DFT results

crystal, system, functional, unit-cell edge length a [angstrom], cell parameter along the c axis [angstrom], average distance from the impurity site to the 12 nearest atoms [angstrom], lattice volume change on a per-atom basis [%]
gamma TiAl, "Fe on the Al site, 1 out of 16", r²SCAN, 2.808, 4.018, 2.743, -1.361